At the r2SCAN level, Pb substituting for Cu at the Σ9 (221)[1-10] symmetric tilt grain boundary in fcc Cu (one Pb atom per 0.39 nm² of boundary, pulled along its normal at 0 K with the lateral lattice held, 80-site bicrystal 5.1 Å across at its narrowest with boundaries 12 Å apart, strain counted from the clean bicrystal's length, tension positive) shows a normal stress at 0% strain of -5.1 GPa and a normal stress at 3% strain of 1.1 GPa.